Simulation summary

breaking of the Si-N bond in a cluster model of SiCN, SiF3-N(CH3)2, on reaction with H3PO4 in the aqueous phase, 3 additional explicit H₂O, etchant at 1 mol L⁻¹, associative reaction path by B3LYP-D4/C-PCM (remark: this method missed its lab check; another path, with a much lower barrier, may be taken instead; rough, as its top isn't a saddle; ωB97M-V's Si-N barriers are far below those from measured etch rates) → Gibbs energy rise at 25 °C (between the two points that set ωB97M-V's barrier) 72.0 kJ/mol
aqueous-phase reaction of H2O with Si(OH)3-SiF3 (Si cluster model) that breaks the Si-Si bond, associative reaction in pure water with 3 more waters included explicitly by B3LYP-D4/C-PCM (remark: this method missed its lab check) → Gibbs energy rise at 25 °C (between the two points that set ωB97M-V's barrier) 53.8 kJ/mol
aqueous cleavage of the Si-Si bond of SiH(OSiH3)(SiH3)-SiH3 (a cluster model of silicon's native oxide) by water (helped by NH3), 3 additional explicit H₂O, etchant at 1 mol L⁻¹, associative reaction path by B3LYP-D4/C-PCM (remark: this method missed its lab check) → Gibbs energy rise at 25 °C (between the two points that set ωB97M-V's barrier) 78.6 kJ/mol
the aqueous cleavage of the Si-Cl bond of Si(SiH3)3-Cl (a cluster model of silicon after a halogen's etch) by HF, 3 further explicit waters, etchant at 1 mol/L, associative path by B3LYP-D4/C-PCM (remark: this method missed its lab check; a lower path may exist) → Gibbs energy rise at 25 °C (between the two points that set ωB97M-V's barrier) 36.8 kJ/mol
the aqueous oxidation of the Cd-Se bond of Cd(OH)(H2O)2-SeH (a cluster model of CdSe) by Br2, 3 further explicit waters, etchant at 1 mol/L, multistep oxidation by B3LYP-D4/C-PCM (remark: this method missed its lab check; rough, as its top isn't a saddle; the metal has fewer neighbors than in many solids, so may react far more easily than its film; the metal may hold too few waters; ωB97M-V's barriers on metals are below measured ones) → Gibbs energy rise at 25 °C (between the two points that set ωB97M-V's barrier) 10.2 kJ/mol
cleavage by aqueous HCl of the Ti–N bond in a TiF3-NHTi(OH)3 cluster modeling the oxidized surface of titanium nitride, 3 more waters included explicitly, 1 mol dm⁻³ etchant with its components already associated, metal first takes up the new ligand by B3LYP-D4/C-PCM (remark: this method missed its lab check; the metal has fewer neighbors than in many solids, so may react far more easily than its film; the metal may hold too few waters; ωB97M-V's barriers on metals are below measured ones; forms with a further bridge, which can be much lower, were left out) → Gibbs energy rise at 25 °C (between the two points that set ωB97M-V's barrier) 34.7 kJ/mol
aqueous-phase oxidation by H2O2 of the Si-H bond in silicon modeled as a SiH(SiH3)(OH)-H cluster, multistep oxidation in 1 M etchant with 3 extra explicit solvent waters by B3LYP-D4/C-PCM (remark: this method missed its lab check) → Gibbs energy rise at 25 °C (between the two points that set ωB97M-V's barrier) 110.3 kJ/mol
aqueous cleavage of the Si-O bond of Si(OH)3-OH by water (helped by acetic acid), 3 additional explicit H₂O, etchant at 1 mol L⁻¹, associative reaction path by B3LYP-D4/C-PCM (remark: this method missed its lab check) → Gibbs energy rise at 25 °C (between the two points that set ωB97M-V's barrier) 69.6 kJ/mol
Si–H bond scission by NH2O⁻(aq) in the SiGe model cluster Si(GeH3)3–H, 3 additional explicit H₂O, etchant at 1 mol L⁻¹, associative reaction path by B3LYP-D4/C-PCM (remark: this method missed its lab check) → Gibbs energy rise at 25 °C (between the two points that set ωB97M-V's barrier) 85.7 kJ/mol
the aqueous cleavage of the Si-N bond of SiF3-N(CH3)SiH3 (a cluster model of SiCN) by HF, 3 further explicit waters, etchant at 1 mol/L, associative path by B3LYP-D4/C-PCM (remark: this method missed its lab check; ωB97M-V's Si-N barriers are far below those from measured etch rates) → Gibbs energy rise at 25 °C (between the two points that set ωB97M-V's barrier) 42.0 kJ/mol
OH⁻-mediated scission of the Ge–O bond of the SiGe cluster model Ge(SiH3)3-OH in water, 3 additional explicit H₂O, etchant at 1 mol L⁻¹, associative reaction path by B3LYP-D4/C-PCM (remark: this method missed its lab check) → Gibbs energy rise at 25 °C (between the two points that set ωB97M-V's barrier) 35.9 kJ/mol
aqueous-phase reaction of HF with Si(OH)3-Si(SiH3)3 (Si cluster model) that breaks the Si-Si bond, 3 additional explicit H₂O, etchant at 1 mol L⁻¹, associative reaction path by B3LYP-D4/C-PCM (remark: this method missed its lab check) → Gibbs energy rise at 25 °C (between the two points that set ωB97M-V's barrier) 74.5 kJ/mol
the aqueous oxidation of the Si-Ge bond of SiH2(OH)-GeH3 (a cluster model of SiGe) by ClO⁻, 3 further explicit waters, etchant at 1 mol/L, one-step oxidation by B3LYP-D4/C-PCM (remark: this method missed its lab check; only the oxidant's O transfer was searched, and its Cl transfer may be much faster; ωB97M-V's barriers for Ge and SiGe are far above those from measured etch rates) → Gibbs energy rise at 25 °C (between the two points that set ωB97M-V's barrier) 45.4 kJ/mol
aqueous HF2⁻ cleaving the Si-Si bond of SiH2(NH2)-SiH3 (silicon-rich nitride, cluster model), 3 additional explicit H₂O, etchant at 1 mol L⁻¹, associative reaction path by B3LYP-D4/C-PCM (remark: this method missed its lab check) → Gibbs energy rise at 25 °C (between the two points that set ωB97M-V's barrier) 40.7 kJ/mol